Computed values

When the (21-30) face of BaTiSe3 (barium titanium selenide) in P6_3/mmc (terminated by a half layer of Se, with Se (out of BaSe), Ba (out of BaSe), a half layer of Se and 2 Ti beneath) is calculated with r2SCAN+rVV10, the isotropic part of the surface stress tensor (positive for tension) is 0.1 N/m.
When the (001) face of barium rhodium boride BaRh2B2 in I4/mmm (terminated by a half layer of Ba, with B beneath) is calculated with DFT (r2SCAN), the isotropic part of the surface stress tensor (positive for tension) is 0.5 N/m.
When the (110) face of scandium tin carbide Sc3SnC in Pm-3m (terminated by a half layer of Sc, with ScSnC beneath) is calculated with DFT (r2SCAN), the isotropic part of the surface stress tensor (positive for tension) is 1.2 N/m.
When the (10-10) face of strontium platinum arsenide SrPtAs in P6_3/mmc (terminated by a half layer of Sr, with PtAs beneath) is calculated with DFT (r2SCAN), the isotropic part of the surface stress tensor (positive for tension) is -0.9 N/m.